{"formula": "clean W(110) surface", "case": "HfI4 adsorbed on a full inhibitor layer of aniline (bound by aniline → C6H6N* + ½ H2; 2.0 per nm²), less one molecule per cell,, 1.48 nm² cell, gas at 10 Pa", "xc": "transition-state theory on r²SCAN+rVV10", "remark": "not checked against measurements; with estimated vibrations", "lg θeq for molecular adsorption at 250 °C, with no reactions considered": 0.0}
{"formula": "wurtzite-structure AlN containing 16.7 at.% calcium and 16.7 at.% zirconium relative to total cations", "case": "(0001) film at +2% biaxial strain, one quasi-random Al32Ca8Zr8N48 cell, single domain", "xc": "LDA", "remark": "the same calculation in r2SCAN+rVV10 missed its lab check", "out-of-plane d33,f of a substrate-clamped film [pm/V]": 15.57}
{"formula": "180° wall between polar domains on the (10-10) plane of wurtzite SiC", "case": "the zigzag inversion boundary IDB*, at +2% biaxial strain across the polar axis", "xc": "r²SCAN+rVV10", "mean bond distance around Si atoms in the domain interior [Å]": 1.908, "average bond length of Si at the domain wall [Å]": 1.901, "avg. Si bond length, DW migration TS [Å]": 1.891}
{"formula": "hydroxylated m-HfO2(-111) surface (OH coverage: 2.3 nm⁻² terminal, 2.3 nm⁻² bridging)", "case": "band of the bend of OH bonded to two Hf (mixed with the W-O stretch of O bonded to W; the highest in wavenumber of 4 such; one mode per cell) at the reacting site after the step O-H* + WF6 → O-WF5* + HF, 1.3 nm² cell", "xc": "PBEsol", "remark": "not checked against measurements; the product may have lower forms; rough, from few k-points", "IR band intensity per simulation cell (sum over both field directions parallel to the surface) [km/mol]": 110}
{"formula": "gas-phase electron-impact dissociative ionization e + SiBrI2 → SiBrI⁺ + I + 2e", "xc": "r²SCAN-D4//ωB97X-D3(BJ)", "remark": "not checked against measurements", "0 K thermochemical limit for the reaction [eV]": 10.48}
{"formula": "clean Ir(111) surface", "case": "O atom (bonded to H and C) of intact adsorbed EtCOOH, coverage 0.98 per nm²", "xc": "r²SCAN ΔSCF on r²SCAN+rVV10 geometries", "remark": "its lab check passed, but had no case like this", "EB(O 1s) (EF = 0, calibrated to one experimental line) [eV]": 533.09}
{"formula": "Si", "case": "Te_Si, charge 0, atom: Te with 4 Si at 2.64 to 2.68 Å, part of the defect", "xc": "PBEsol ΔSCF on r²SCAN geometries", "remark": "such values missed their lab check, which had only other elements; one k-point can split like atoms by about 0.3 eV; less sure, as charge may have moved towards the hole", "Te 3d core-level binding energy shift relative to substitutional Te on the Si site in charge state +2 [eV]": -1.09}
{"formula": "clean Mo(110) surface", "case": "surface Mo atom (bonded to 10 Mo, and to 2 F of the adsorbate; 0.1 Å above the adsorbate-free surface's top heavy atom) beside reacted F2 (split into 2 × F (on Mo)), coverage 0.89 per nm²", "xc": "RPBE ΔSCF on r²SCAN+rVV10 geometries", "remark": "its lab check passed, but had no case like this; other products may be lower", "EB(Mo 3d5/2) (EF = 0, calibrated to one experimental line) [eV]": 228.00, "Mo 3d5/2 core-level shift with respect to the substrate line [eV]": 0.10}
{"formula": "gas-phase reaction Al(C2H5)2(CH3O) → AlH(C2H5)(CH3O) + C2H4", "xc": "optB88-vdW//PBE0-D3(BJ)", "remark": "the same calculation in ωB97M-V missed its lab check on main-group barriers", "activation enthalpy at 298 K (one step) [kJ/mol]": 126.9}
{"formula": "Li2RhGa", "sg": "F-43m", "xc": "r²SCAN + Boltzmann transport", "remark": "this method missed its lab check", "resistivity due to electron-phonon scattering at 295 K [μΩ cm]": 8.14, "resistivity due to electron-phonon scattering at 373 K [μΩ cm]": 10.6, "resistivity due to electron-phonon scattering at 673 K [μΩ cm]": 19.8}
{"formula": "Pd5InSe", "sg": "P4/mmm", "case": "r2SCAN structure", "xc": "r²SCAN+SOC + Boltzmann transport with a constant relaxation time", "remark": "the same calculation in r2SCAN missed its lab check on Hall coefficients for a constant mean free path", "initial slope dρ_H/dB of the ordinary Hall resistivity for B ∥ a at 295 K (negative if electron-like) [×10⁻¹⁰ m³/C]": -0.478, "low-field ordinary Hall coefficient RH at 295 K for B ∥ c [×10⁻¹⁰ m³/C]": -2.27, "directionally averaged low-field Hall coefficient R0 at T = 295 K [×10⁻¹⁰ m³/C]": -1.08}
{"formula": "isolated Mn⁰–Pt⁰ atom pair", "case": "lowest electronic state found, head-on collision, by centre-of-mass energy", "xc": "scalar-relativistic ωB97M-V", "remark": "not checked against measurements", "internuclear separation at closest approach for E = 300 eV [Å]": 0.860, "internuclear separation at closest approach for E = 1000 eV [Å]": 0.646, "internuclear separation at closest approach for E = 3000 eV [Å]": 0.4674}
{"formula": "amorphous InGaZnO4 (cooled at 270 K/ps)", "case": "In atom (with a share of the trapped electrons; neighbours O at 2.10, 2.24, 2.26 and 2.38 Å; nearest metal In at 2.95 Å; 2.73 Å from the defect) at an O vacancy holding one H (charge -1; as H on metal; the missing O was bonded to 2 In and 1 Ga; nearest metals Ga at 1.6 Å, In at 2.1 Å, In at 2.7 Å, Ga at 3.5 Å and Ga at 3.6 Å)", "xc": "r2SCAN", "remark": "a learned potential made the glass; it may ionize in a larger cell; metals trap two of the electrons, and in HSE06 such forms are almost never as stable as charge +1", "change in atomic-sphere s occupancy Δns (same atom, with the defect minus without)": 0.18}
{"formula": "Zr3In intermetallic", "sg": "Pm-3m, #221", "case": "r2SCAN structure", "xc": "r²SCAN+SOC + Boltzmann transport with a constant relaxation time", "remark": "the same calculation in r2SCAN missed its lab check on Hall coefficients for a constant mean free path", "ordinary Hall coefficient R0 in the weak-field limit at 295 K (negative for electron-like carriers) [×10⁻¹⁰ m³/C]": 2.91}
{"formula": "AlN (aluminum nitride)", "case": "W_Al, charge +3, atom: Al with 4 N at 1.86 to 2.02 Å, 3.2 Å from the defect", "xc": "HSE06 ΔSCF on r²SCAN geometries", "remark": "such values missed their lab check, which had only other elements", "Al 2p XPS chemical shift relative to the defect-free host [eV]": 1.71}
{"formula": "gaseous InMe(NMe3)", "case": "name: methyl(trimethylamine)indium", "xc": "B2GP-PLYP-D3(BJ)//ωB97X-D3(BJ)", "remark": "not checked against measurements", "vertical IE [eV]": 6.64, "IP_ad [eV]": 6.35}
{"formula": "stack of monoclinic HfO2(001) between TaN(001) electrodes", "case": "interface 1", "xc": "PBEsol", "remark": "one small model of the interface; the same calculation in HSE06 failed its lab check", "SBH for electrons at the metal/oxide contact [eV]": 0.47}
{"formula": "substitutional F at the O site in amorphous Ga2O3", "case": "at an O site originally bonded to Ga at 1.82 Å, Ga at 1.84 Å, Ga at 1.89 Å", "xc": "r2SCAN", "remark": "a learned potential made the glass; not checked against measurements; one site in one model; the ion has left its site, so it's more like an interstitial near a neutral vacancy", "transition level ε(+/-) measured down from the CBM [eV]": -0.20}
{"formula": "amorphous In-Ga oxide (In:Ga = 3:1)", "case": "H atom (neighbours In at 1.81 Å (which has 5 O), In at 2.07 Å (5 O); nearest O at 2.52 and 2.62 Å) at interstitial H (charge -1; as H on metal; nearest metals In at 1.8 Å, In at 2.1 Å, In at 3.1 Å, In at 3.5 Å and In at 3.7 Å)", "xc": "HSE06 on r²SCAN geometries", "remark": "such values missed their lab check, which had only other elements; a learned potential made the glass; usually not the lowest form at this charge", "²H NMR quadrupolar coupling parameter C_Q [MHz]": 0.054, "asymmetry ηQ of the quadrupole coupling tensor": 0.21}
{"formula": "surface reaction SiF3I(ads) → SiF3(ads) + I(ads) on C49-TiSi2(021) with Si termination (lattice parameters a < c < b)", "xc": "harmonic transition-state theory on RPBE//rev-vdW-DF2", "log10 of the reverse rate constant in s⁻¹ at 300 °C, per site at unit coverages": -1.2, "log10 of the reactive uptake coefficient per gas-surface collision at T = 300 °C": -10.8}
{"formula": "ZrN (zirconium nitride)", "sg": "Fm-3m, #225", "case": "Zn impurity, rich limits set by the pure elements or spontaneous vacancies, ignoring other compounds", "xc": "RPBE on r²SCAN geometries", "remark": "not checked against measurements", "equilibrium activation energy for diffusion by the interstitial mechanism, relative to its most stable site (Zr-rich limit) [eV]": 6.53, "equilibrium activation energy for diffusion by the interstitial mechanism, relative to its most stable site (N-rich limit) [eV]": 8.50}
{"formula": "Ni2In3", "sg": "P-3m1", "xc": "PBEsol", "remark": "not checked against measurements", "electron-phonon coupling strength λ": 0.159, "λtr (∥ a)": 0.173, "transport EPC constant λtr (c axis)": 0.157, "logarithmic average phonon frequency ω_log [meV]": 14.3}
{"formula": "CoSi", "sg": "P213", "case": "(301) surface, outer planes as cut: Co/Si/Si/Si2 at depths of 0.0/0.3/0.4/0.6 Å", "xc": "RPBE//rev-vdW-DF2", "remark": "not checked against measurements", "surface energy per unit area (at mid-range chemical potentials) [J/m^2]": 2.09}
{"formula": "reaction of H3PO4 with SiF3–OGe(OH)3 (model compound for oxidized SiGe) that cleaves the Si–O linkage in aqueous solution", "case": "3 further explicit waters, etchant at 1 mol/L, associative path", "xc": "r²SCAN-D4/SMD//B3LYP-D4", "remark": "this method missed its lab check; in ωB97M-V/SMD it lies below a neighboring minimum, so is no barrier from that side", "Gibbs free energy of the first transition state (Si-O bond formation) relative to the separated reactants at 25 °C [kJ/mol]": 8.0, "ΔG_TS4 relative to the sum of the isolated reactants (H transfer, T = 25 °C) [kJ/mol]": 17.8}